Calculated properties

non-crystalline In-Zn oxide of metal composition In:Zn = 5:1, O atom (bonded to 3 In at 2.10 to 2.15 Å), undefected host, quenched structure no. 1 by r2SCAN with semicore states (remark: such values missed their lab check; a learned potential made the glass) -> ¹⁷O quadrupole coupling constant (C_Q) 5.35 MHz
amorphous In-Ga-Zn-O (In:Ga:Zn = 5:1:6), O atom (bonded to 2 In and 2 Zn; 2.90 Å from the defect) at interstitial H (charge +1; as a hydroxyl; nearest metals Zn at 2.3 Å, Zn at 2.5 Å, In at 2.5 Å, In at 2.7 Å and In at 2.9 Å) by HSE06 on r2SCAN geometries (remark: such values missed their lab check; a learned potential made the glass) -> ¹⁷O quadrupole coupling constant (C_Q) 2.24 MHz